compound	case	theory	remark	result
aqueous oxidation of the Si-H bond of Si(NH2)3-H (a cluster model of hydrogen-rich nitride or polysilazane) by H2O2	reactants plus 3 explicit H2O, etchant conc. 1 M, multistep oxidative route	LC-ωPBE-D3(BJ)/SMD//B3LYP-D4	this method missed its lab check; the change with temperature is unreliable; probably overstates the barrier, as another protonated group would leave first	log10 k (Eyring, per bond, k in s⁻¹, 80 °C, 1 M etchant) 2.6
AlAs	Be dopant on an Al site, N_defect = 1e20 cm^-3, charge state -1, free-carrier scattering omitted	HSE06 (partly with r²SCAN force constants) + T-matrix and Boltzmann transport	the same calculation in r2SCAN missed its lab check on dopants that give free carriers; the defect's scattering is probably a little low	lattice thermal conductivity (LTC) at T = 200 K 116 W/(m K); lattice thermal conductivity (LTC) at T = 400 K 55.8 W/(m K); lattice thermal conductivity (LTC) at T = 600 K 35.6 W/(m K)
amorphous InGaZnO4 (cooled at 3 K/ps)	Zn atom (bonded to 4 O; 3.75 Å from the defect) at an O vacancy (charge +2; the missing O was bonded to 2 In and 1 Ga; nearest metals In at 2.5 Å, In at 2.6 Å, Ga at 2.6 Å, Ga at 3.2 Å and Zn at 3.2 Å)	HSE06 on r²SCAN geometries	such values missed their lab check; a learned potential made the glass	⁶⁷Zn quadrupole coupling C_Q (eQV_zz/h) 18.6 MHz
oxygen vacancy (V_O) in amorphous indium zinc oxide with In:Zn = 2:1	mean for oxygen sites bound to 3 In	DFT (r2SCAN)	a learned potential made the glass; not checked against measurements	site energy relative to the O-site mean in charge state +2 0.02 eV
O_i defect in amorphous In-Ga-Zn oxide, cation ratio In:Ga:Zn = 3:1:1	charge -2, as an oxide ion, with O bonded to Ga at 1.87 Å, Zn at 1.96 Å, In at 2.20 Å, In at 2.26 Å	DFT (r2SCAN)	a learned potential made the glass	highest local vibrational mode frequency of the defect (harmonic, frozen host) 613 cm^-1; net atomic charge of that O from Bader analysis -1.30 e
polar orthorhombic (Pca21) ZrO2 with Sr on 6.25% of the cation sites and compensating vacancies on 3.12% of the O sites, with the dopants filling adjacent cation planes in turn, normal to the polar phase's b axis	stress-free, Zr30Sr2O62 cell, single domain, axis 1 the long one and 3 along the polarization as counted from fluorite	hybrid DFT (HSE06)	not checked against measurements	piezoelectric coefficient d33 -1.1 pm/V; piezoelectric coefficient d31 -5.8 pm/V; piezoelectric coefficient d32 -2.8 pm/V; piezoelectric coefficient d15 -13.7 pm/V; piezoelectric coefficient d24 4.2 pm/V; effective d33,f of a film clamped by its substrate, along c -3.38 pm/V
gaseous BCl(OMe)⁻	singlet, anion of: chloro(methoxo)boron	ωB97X-D3(BJ)	-	zero point energy (ZPE) 1.216 eV; lowest normal-mode frequency (harmonic) 118 cm^-1; highest ν_harm 3091 cm^-1
C(CH2CH3)CH2CH2CH2CH2 ring adsorbed on Ni(111)	-	optB88-vdW//rev-vdW-DF2	the same calculation in rev-vdW-DF2 missed its lab check; some starts fell apart, so it may be short-lived	formation energy referenced to gas-phase CH4 and H2 4.81 eV
MeCp adsorbed on Rh(111)	-	RPBE//rev-vdW-DF2	the same calculation in rev-vdW-DF2 missed its lab check	formation energy referenced to gas-phase CH4 and H2 6.35 eV
α-quartz SiO2	Be dopant on a Si site	DD-RSH-CAM	-	ZPL of the conduction-band-to-defect transition (initial charge state -1) 5.17 eV; relaxation energy for electron capture in charge state -1 1.83 eV; average phonon energy for electron capture in charge state -1 98 meV; lower-bound estimate of the Huang–Rhys parameter S for electron trapping in charge state -1 18.7; configuration-coordinate crossing-point barrier for electron capture by the -1 charge state 1.52 eV; Eem (radiative e⁻ capture, initial charge -1) 3.33 eV
Si(100)-(2×1):H with one H per dimer atom	reaction Si-H* + Mo(C6H6)2 → Si-Mo(C6H6)(C6H6·H)*, lateral cell area: 1.18 nm²	r²SCAN+rVV10	-	H–C bond length of the newly formed bond in the product 1.09 Å; Mo–Si bond length of the newly formed bond in the product 2.68 Å
vacancy-compensated Al-doped ZrO2 in the antipolar Pbca structure, 6.25% Al on cation sites, 1.56% V_O on O sites	-1% biaxial strain relative to the polar phase's (111) plane, lowest-energy orientation for this phase, one Zr30Al2O63 SQS cell	DFT (LDA)	not checked against measurements; the polar phase is strongly distorted	energy relative to the polar o-phase (Pca2_1) film -0.7 meV per formula unit